{"compound": "Ti-V-Au compound Ti2VAu", "space_group": "No. 131", "system": "Zr atom occupying a Ti lattice site, 1 out of 16", "method": "HSE", "near-Fermi-level density of states (DOS, window half-width ≈ 0.4 eV) [states/eV per atom]": 0.688}